Computed values

TASK gives O vacancy near the amorphous ZrO2/amorphous Al2O3 interface (1.7 Å into the amorphous ZrO2 from interface 2, at a site bonded to 1 Al + 2 Zr) (remark: one site in one model; the glass itself may hold the carrier; includes a wider rearrangement of the stack; the carrier is trapped on other atoms nearby; not converged with the cell's size; the same calculation in HSE06 missed its lab check) a (+1/0) charge transition level above the a-ZrO2 VBM of 4.53 eV.

optB88-vdW//rev-vdW-DF2 gives the reaction Al(CH3)3F* → Al(CH3)3* + F* on Al-terminated RuAl(100) precovered with 16.7 F per nm² (1.07 nm² cell) (remark: the same calculation in rev-vdW-DF2 missed its lab check on clean surfaces' barriers; the surface itself rearranges; an adsorbed state may be short-lived; the barrier may be far too high, as the path may not begin at the reactant's lowest pose; the saddle has no imaginary mode on a rigid slab; the layer rearranges into a higher form than its reference, and a lower one may exist; the search may have missed a lower arrangement of the layer) a barrier height from the adsorbed reactant to the transition state of 0.65 eV and a reverse activation barrier from the separately adsorbed products of 0.59 eV.

r2SCAN gives the N recoil in Si3N4 (β-Si3N4 structure, off the threefold axes, bonded to 3 Si, 182-atom cell at 0 K, kicked along [0.1 -0.05 -0.05 1], 38° from pointing at a bonded neighbour, on a line that passes 1.1 Å from the Si atom 1.4 Å ahead, one trajectory after a recoil of 20.6 eV) (remark: not checked against measurements) an excess energy of the relaxed damaged cell over the undamaged cell of 10.96 eV.

r2SCAN gives the IDB*-type inversion domain boundary on the (10-10) plane of CdS (No. 186) (under 3% compressive strain along the plane's normal, counting the work against that constant stress) (remark: not checked against measurements) a fault energy per unit area of 130 mJ/m².

r²SCAN+rVV10 predicts that B-doped zinc-blende AlN (25% of cations replaced) (stress-free, one quasi-random Al36B12N48 cell) (remark: not checked against measurements) has an E − E_wz of 65.3 meV per formula unit.

r²SCAN+rVV10//rev-vdW-DF2 predicts that the reaction of Al(CH3CH(CH2)CH3)2* with TiCl4* to form Al(CH3CH(CH2)CH3)2Cl* and TiCl3* on Al-terminated Al3Ti(110) (remark: this method puts whole depositions too far uphill; may include the slab's own magnetism) has a reaction energy with each species adsorbed separately of 0.17 eV.

r²SCAN+rVV10 gives a slab model of the orthorhombic Pca21 HfO2 (101) surface (free-standing, 8 cation layers) (polar axis c, with 3 H2O taken up on each face and 1 × (H⁺ taken off on the positive face and H⁺ added on the negative face) per 36 Å² cell) (remark: not checked against measurements) an average cation Bader charge in cation layer 1 (counted from the positive polar surface) of 2.66 e, an average cation Bader charge in cation layer 2 (counted from the positive polar surface) of 2.67 e, an average cation Bader charge in cation layer 3 (counted from the positive polar surface) of 2.66 e, an average cation Bader charge in cation layer 4 (counted from the positive polar surface) of 2.66 e, an average cation Bader charge in cation layer 5 (counted from the positive polar surface) of 2.66 e and an average cation Bader charge in cation layer 6 (counted from the positive polar surface) of 2.66 e.

PBEsol ΔSCF on r²SCAN+rVV10 geometries predicts that a C atom (bonded to 3 H and C; one of 2 alike) of intact adsorbed HNEt2 on bare NiAl(110) surface (coverage 1.08 per nm²) (remark: its lab check passed, but had no case like this; the hole is probably overscreened in this small cell) has an E_B(C 1s) (E_F = 0, calibrated to one experimental line) of 285.17 eV.

ωB97M-V//ωB97X-D3(BJ) gives gaseous SF3 (name: sulfur trifluoride) a weight of S-centered 3p orbitals in the relaxed anion's excess-electron orbital of 74 %, a weight of F-centered 2p orbitals in the relaxed anion's excess-electron orbital of 25 % and an excess-electron orbital RMS radius (optimised anion) of 1.4 Å.

transition-state theory on rev-vdW-DF2//r²SCAN+rVV10 predicts that the etch step *Ir + *O → IrO(g) (the Ir is an adatom, and takes O from the terrace) on (111) surface of iridium carrying 1.0 O per nm² on the terrace (1.02 nm² cell) (remark: not checked against measurements; a higher saddle may lie on the way; its electronic state is in doubt; the products lie above the transition state) has a log10 of the barrier-crossing rate constant in s⁻¹ at 25 °C of 3.6, a log10 of the barrier-crossing rate constant in s⁻¹ at 250 °C of 7.7 and a log10 of the barrier-crossing rate constant in s⁻¹ at 600 °C of 9.8.

ωB97X-D3(BJ) predicts that gaseous CF3CH2I⁺ (doublet, cation of: 1,1,1-trifluoro-2-iodoethane) has a minimum Hirshfeld atomic charge q(F) of -0.05 e, a most positive Hirshfeld charge on a single F atom of -0.03 e, a charge from Hirshfeld population analysis on the C atom with no H attached of 0.22 e, a sum of Hirshfeld atomic charges in the CH2 group of 0.16 e, an I partial atomic charge (Hirshfeld) of 0.76 e and a Hirshfeld spin population on each F atom of 0.00.

r²SCAN-D4//ωB97X-D3(BJ) gives the gas-phase dissociative ionization e⁻ + AlCl2(OPh) → AlCl2⁺ + OPh + 2 e⁻ (remark: not checked against measurements) a thermochemical reaction threshold ΔE(0 K) of 11.80 eV.